Computed values

crystal & symmetry & case & theory & remark & ionisation energy [eV] \\
\hline
VSe$_2$ & R3m, rhombohedral & 2D form, 3 layers & r²SCAN+rVV10 & doubtful & 5.48 \\
WZnCd$_2$O$_6$ (010) & P2$_1$/c, monoclinic & 11.0 Å film & PBEsol & - & 6.89 \\
PbS$_2$ & - & (010) slab, about 10 Å thick, with Sn for the outermost Pb & r²SCAN & - & 4.58 \\
Sr$_2$SbBr (11$\bar{2}$0) & R$\bar{3}$m, rhombohedral & 11.9 Å film & LAK & - & 3.80 \\